formula & symmetry & system & functional & remark & result \\
\hline
tetragonal AlRu & P4/mmm, #123 & - & LDA & - & electronic DOS in a window of about ±0.4 eV centered on the Fermi energy 0.729 states/eV per atom \\
monoclinic Mg3Pd6Ag2Au & C2/m, #12 & ε_biax = -0.8% in the (001) plane & optB88-vdW & - & electronic DOS in a window of about ±0.4 eV centered on the Fermi energy 0.377 states/eV per atom \\
Lu3ScB8 & P6/mmm & +1% biaxial strain in the (11-20) plane & HSE06 & - & electronic DOS in a window of about ±0.4 eV centered on the Fermi energy 0.224 states/eV per atom; strain-induced change in total energy 3.228 meV/atom; half-trace of the in-plane stress tensor (compression negative) 4.615 GPa \\
hexagonal LaSi2 & P6/mmm, #191 & - & r²SCAN+SOC & - & electronic DOS in a window of about ±0.4 eV centered on the Fermi energy 0.590 states/eV per atom \\
hexagonal Ta2MoN3 & P-62c, #190 & - & r²SCAN & - & electronic DOS in a window of about ±0.4 eV centered on the Fermi energy 0.362 states/eV per atom \\
orthorhombic ZrNbB4 & Pmmm, #47 & superlattice, 1/1 stacking & SCAN & - & electronic DOS in a window of about ±0.4 eV centered on the Fermi energy 0.252 states/eV per atom \\
SnSi4C & Cm & - & r²SCAN+SOC & - & electronic DOS in a window of about ±0.4 eV centered on the Fermi energy 0.181 states/eV per atom \\
triclinic ordered Ta0.5Nb0.5W4Mo & P-1, #2 & - & HSE06 & - & electronic DOS in a window of about ±0.4 eV centered on the Fermi energy 0.308 states/eV per atom \\
monoclinic PdPtAs4 & P21/c, #14 & - & LDA & doubtful & electronic DOS in a window of about ±0.4 eV centered on the Fermi energy 0.133 states/eV per atom \\
orthorhombic WNb2Al9 & Fmmm, #69 & - & OFR2 & - & electronic DOS in a window of about ±0.4 eV centered on the Fermi energy 0.331 states/eV per atom \\
trigonal GaAl5N5P & P3m1, #156 & ε_biax = +2% in the (0001) plane & WC & - & electronic DOS in a window of about ±0.4 eV centered on the Fermi energy 0.067 states/eV per atom \\
hexagonal TaNb2N3 & P63mc, #186 & - & SCAN & - & electronic DOS in a window of about ±0.4 eV centered on the Fermi energy 0.288 states/eV per atom \\
orthorhombic Pb3Si5 & Pmm2, #25 & - & PBEsol & - & electronic DOS in a window of about ±0.4 eV centered on the Fermi energy 0.270 states/eV per atom; isotropic shear modulus μ (Hill approximation) 18.24 GPa; polycrystalline Young's modulus (Hill) 49.18 GPa; maximum zone-centre phonon frequency ω_max of the modelled cell 450.3 1/cm; ν (Hill average) 0.348; vL (polycrystal) 3.621 km s⁻¹ \\
orthorhombic Ir2CuPtAl4 & C222, #21 & - & r²SCAN+SOC & - & electronic DOS in a window of about ±0.4 eV centered on the Fermi energy 0.305 states/eV per atom; formation energy referenced to the Cmme phases of IrCuAl2 and IrPtAl2 -28.58 meV/atom \\
orthorhombic La4Pt2Cu5Ag & Fmm2, #42 & - & HISS & - & electronic DOS in a window of about ±0.4 eV centered on the Fermi energy 0.519 states/eV per atom \\
trigonal Zr6CN5 & P-3m1, #164 & - & HSE06 & - & electronic DOS in a window of about ±0.4 eV centered on the Fermi energy 0.256 states/eV per atom \\